methylated amorphous SiO2 (a model of SiOCH), with 2.8 Si-CH3 and 1.4 OH per nm², trimethylamine adsorbed, 1.45 nm² cell, gas at 10 Pa by transition-state theory on ωB97M-V//r2SCAN+rVV10 (remark: not checked against measurements; one patch of a glass that a learned potential made; the slab may have a lower form) → log10 θ_mol,eq (fractional, non-reactive) at 250 °C -5.3
wurtzite Al0.67Sc0.33N(0001) film sandwiched between two Pt(111) electrodes under short-circuit boundary conditions, 8 cation planes thick, ordered alloy with zigzag chains of the rarer cation, fcc Pt strained to fit the film, abrupt single-domain model, with 1/3 H added for each outermost cation at its top interface by r2SCAN+rVV10 (remark: not checked against measurements; such voltages were far off in lab checks, mostly with the wrong sign) → top-minus-bottom electron barrier asymmetry at D = 0, expressed as a voltage 0.04 V
GaN in the NaCl (B1) structure containing 33.3% magnesium and 16.7% niobium on the metal sites, zero pressure, one Ga24Mg16Nb8N48 SQS by r2SCAN+rVV10 (remark: not checked against measurements) → lattice constant a 4.301 Å
the reaction CH2C(CH2)N* → CH2CN* + CH2* on Si-terminated CoSi2(111) by RPBE//rev-vdW-DF2 (remark: not checked against measurements) → surface reaction energy ΔE, each adsorbate in its own cell 0.79 eV
InGaZnO4 in P2/m, Tc on Ga's site, with its cations ordered, in its lowest form at each charge by DFT-r2SCAN (remark: not checked against measurements) → double donor level (2+/+) above Ev 1.29 eV, pressure coefficient of the (+2/+1) transition level relative to the valence band maximum -17 meV/GPa, pressure coefficient of EC − ε(+2/+1) 37 meV/GPa
amorphous HfAl2O5, one H2O molecule, at one cell's lowest site, centred 2.27 Å from the nearest atom of the undisturbed glass, closest contact H to O 1.44 Å, at rest by r2SCAN+rVV10 (remark: a learned potential made the glass; for the intact gas, which may also react with the glass) → highest harmonic frequency of the guest (host atoms fixed) 3150 cm-1, 2nd highest harmonic normal-mode frequency of the gas species with the glass network fixed 2620 cm-1, 3rd largest harmonic wavenumber of the guest species with the host immobilized 1650 cm-1, 4th highest harmonic vibrational wavenumber of the guest in the rigid glass 1090 cm-1, 5th highest harmonic vibrational wavenumber of the guest in the rigid glass 870 cm-1, 6th highest harmonic vibrational wavenumber of the guest in the rigid glass 730 cm-1
zinc-blende InP in F-43m, cubic, oxygen-on-phosphorus substitution paired with a missing indium atom (O_P–v_In), ground-state configuration in each charge state by DFT-r2SCAN → relaxation volume for q = -2, EF at the VBM -33.5 Å^3, relaxation volume for q = -2, EF at the CBM -60.9 Å^3, strain derivative of the defect formation energy, dE_f/dε, for biaxial tension in the (001) plane, q = -2, EF at the VBM 130 meV/%, strain derivative of the defect formation energy for uniaxial stress along [110] (tensile strain positive), charge state -2, EF at the VBM, minimum over defect orientations 43 meV/%, max ∂E_form/∂ε for [110] uniaxial stress, tension positive, maximum taken over orientations, charge state q = -2, εF = VBM 86 meV/%
an extra Cu atom in densified amorphous SiO2, charge +2, Fermi level at mid-gap, mean over cells' lowest sites by HSE06 on r2SCAN geometries (remark: not checked against measurements; the glass is a bond-switching model) → solution energy (atomic Cu reference) 0.74 eV